Calculations on a two-atom system of uncharged V and In in free space (lowest potential curve found, separated-atom asymptote set to zero) with scalar-relativistic LDA (remark: not checked against measurements) yield a pair interaction energy at an interatomic distance of 0.6 Å of 1027.1 eV, a pair interaction energy at an interatomic distance of 0.7 Å of 581.8 eV, a pair interaction energy at an interatomic distance of 0.8 Å of 350.3 eV, a pair interaction energy at an interatomic distance of 0.9 Å of 222.0 eV, a pair interaction energy at an interatomic distance of 1 Å of 145.4 eV and a pair interaction energy at an interatomic distance of 1.1 Å of 96.94 eV. Calculations on a two-atom system of uncharged Ni and Au in free space (lowest potential curve found, separated-atom asymptote set to zero) with scalar-relativistic ωB97M-V (remark: not checked against measurements) yield a pair interaction energy at an interatomic distance of 0.8 Å of 446.6 eV, a pair interaction energy at an interatomic distance of 0.9 Å of 268.4 eV, a pair interaction energy at an interatomic distance of 1 Å of 166.1 eV, a pair interaction energy at an interatomic distance of 1.1 Å of 104.5 eV, a pair interaction energy at an interatomic distance of 1.2 Å of 66.28 eV and a pair interaction energy at an interatomic distance of 1.3 Å of 42.07 eV. Calculations on a two-atom system of uncharged P and Cs in free space (lowest potential curve found, separated-atom asymptote set to zero) with scalar-relativistic PBE0 (remark: not checked against measurements) yield a pair interaction energy at an interatomic distance of 2 Å of 2.322 eV, a pair interaction energy at an interatomic distance of 2.2 Å of 0.699 eV, a pair interaction energy at an interatomic distance of 2.4 Å of -0.038 eV and a pair interaction energy at an interatomic distance of 2.6 Å of -0.817 eV. With scalar-relativistic MP2, we obtain for an isolated pair of neutral Co and Hg atoms (lowest electronic state found, relative to the separate atoms) (remark: not checked against measurements; less sure, as one determinant describes the pair poorly) a pair interaction energy at an interatomic distance of 0.9 Å of 277.3 eV, a pair interaction energy at an interatomic distance of 1 Å of 174.9 eV, a pair interaction energy at an interatomic distance of 1.1 Å of 113.2 eV and a pair interaction energy at an interatomic distance of 1.5 Å of 19.93 eV. Calculations on a two-atom system of uncharged V and Bi in free space (lowest potential curve found, separated-atom asymptote set to zero) with scalar-relativistic CCSD(T) (remark: not checked against measurements; lacks spin-orbit coupling, which matters here) yield a pair interaction energy at an interatomic distance of 1 Å of 199.5 eV, a pair interaction energy at an interatomic distance of 1.1 Å of 134.1 eV, a pair interaction energy at an interatomic distance of 1.2 Å of 90.69 eV, a pair interaction energy at an interatomic distance of 1.3 Å of 60.32 eV, a pair interaction energy at an interatomic distance of 1.5 Å of 26.36 eV and a pair interaction energy at an interatomic distance of 1.6 Å of 17.09 eV. Calculations on a two-atom system of uncharged Br and Tc in free space (lowest potential curve found, separated-atom asymptote set to zero) with scalar-relativistic LDA (remark: not checked against measurements) yield a pair interaction energy at an interatomic distance of 0.3 Å of 9349.3 eV, a pair interaction energy at an interatomic distance of 0.35 Å of 6229.4 eV, a pair interaction energy at an interatomic distance of 0.4 Å of 4359.0 eV, a pair interaction energy at an interatomic distance of 0.45 Å of 3163.0 eV, a pair interaction energy at an interatomic distance of 0.5 Å of 2258.7 eV and a pair interaction energy at an interatomic distance of 0.6 Å of 1211.4 eV. With scalar-relativistic Hartree-Fock, we obtain for an isolated pair of neutral Ar and Cu atoms (lowest electronic state found, relative to the separate atoms) (remark: not checked against measurements) a pair interaction energy at an interatomic distance of 1.8 Å of 3.175 eV, a pair interaction energy at an interatomic distance of 2 Å of 1.777 eV, a pair interaction energy at an interatomic distance of 2.2 Å of 1.134 eV, a pair interaction energy at an interatomic distance of 2.4 Å of 0.806 eV, a pair interaction energy at an interatomic distance of 2.6 Å of 0.617 eV and a pair interaction energy at an interatomic distance of 2.8 Å of 0.481 eV. With scalar-relativistic PBE0, we obtain for an isolated pair of neutral Cr and Ga atoms (lowest electronic state found, relative to the separate atoms) (remark: not checked against measurements) a pair interaction energy at an interatomic distance of 0.25 Å of 7989.6 eV, a pair interaction energy at an interatomic distance of 0.3 Å of 5178.8 eV, a pair interaction energy at an interatomic distance of 0.35 Å of 3550.1 eV, a pair interaction energy at an interatomic distance of 0.4 Å of 2502.1 eV, a pair interaction energy at an interatomic distance of 0.45 Å of 1726.9 eV and a pair interaction energy at an interatomic distance of 0.5 Å of 1217.2 eV.